Computed values

At the r2SCAN+rVV10 level, Mg2AlO2(BO3) (space group Pbam) shows a density of 3.47 g/cm^3, a ΔE vs. competing phases of -3 meV/atom and a cohesive energy of the solid of 6.17 eV atom⁻¹.